Calculated properties

SnSeS (No. 11), temperature: 600, doping: 20 by r2SCAN => ratio of best-axis to polycrystalline power factor (n-type) 1.35